DFT results

## Si (Fd-3m), 90° Shockley partial dislocation with an W interstitial, Burgers vector 1/6⟨112⟩, line along ⟨110⟩, glide plane (111), core structure: glide set, with the double-period reconstruction, one defect per 15.4 Å of line
DFT (r2SCAN) results
nearest-neighbor distance of W in bulk, q = 0: 2.44 Å
Löwdin charge of W in the bulk, charge state 0: 0.04 e
V_rel in bulk (charge state 0): 2.5 Å3